Formula  Symmetry  Method  Result
K₂PtC₄N₄Br₂  No. 14  r2SCAN meta-GGA  hole eff. mass (c direction) 1.4 mₑ; hole effective mass along [010] 3.2 mₑ
Mo₂NpO₆  No. 136  r2SCAN+U  hole effective mass mh* in the (001) plane 1.4 mₑ; hole eff. mass (c direction) 2.1 mₑ
Cd₃Cu₂Br₈  No. 12  r2SCAN+rVV10  hole effective mass along [010] 1.4 mₑ; hole effective mass at 2° from the c axis 3.9 mₑ; hole eff. mass (2° from bc-plane normal) 38 mₑ
Cu₂AgTlF₈  No. 97  r2SCAN meta-GGA  hole effective mass mh* in the (001) plane 49 mₑ; hole eff. mass (c direction) 48 mₑ